DFT results

At the r2SCAN, with a core hole level, P3 Sn4 in #166 shows a mean E_B(Sn 3d5/2) with the core hole included of 485.27 eV and a site-to-site spread in Sn 3d5/2 binding energy (max − min) of 0.11 eV.